According to DFT-r2SCAN, Mg₃InN₃ in P2₁/c has an average volume per atom of 13.4 Å³ per atom.
According to r²SCAN+U, Ni₂Al₂O₅ in C2/m has an average volume per atom of 9.4 Å³ per atom.
At the r²SCAN+rVV10 level, Te₂S₃ in P3₂21 shows an average volume per atom of 27.6 Å³ per atom.
At the DFT-r2SCAN level, Cu₂Hf₂O₅ in P1̄ shows an average volume per atom of 14.5 Å³ per atom.
According to r²SCAN+rVV10, Pd₁₄Au₈Hg₂₀Cd₁₉S₁₄ in P4̄m2 has an average volume per atom of 20.9 Å³ per atom.
At the r²SCAN+rVV10 level, Tm₅Os₂Te₂ in Cmce shows an average volume per atom of 24.9 Å³ per atom.
According to DFT-PBEsol, ScVGe in P6̄2m has an average volume per atom of 16.8 Å³ per atom.
According to DFT-r2SCAN, K2MgSiO4 in C2221 has an average volume per atom of 15.0 Å³ per atom.
At the DFT-r2SCAN level, SrTa2H7 in Fd-3m shows an average volume per atom of 9.2 Å³ per atom.
According to DFT-r2SCAN, AlRhZrO5 in P21/c has an average volume per atom of 10.3 Å³ per atom.
According to r²SCAN+rVV10, CoAlCrBSe₆ in P3̄ has an average volume per atom of 20.3 Å³ per atom.
According to r²SCAN+rVV10, NbMoMn3P5 in Pnma has an average volume per atom of 14.4 Å³ per atom.
At the DFT-r2SCAN level, ScMg2Si2 in P63/mmc shows an average volume per atom of 24.5 Å³ per atom.
At the r²SCAN+rVV10 level, ScIrS₃ in C2/m shows an average volume per atom of 19.1 Å³ per atom.
According to r²SCAN+rVV10, BaP in P6̄2m has an average volume per atom of 33.0 Å³ per atom.
At the r²SCAN+U+rVV10 level, Co₂ClF₃ in R3̄m shows an average volume per atom of 15.2 Å³ per atom.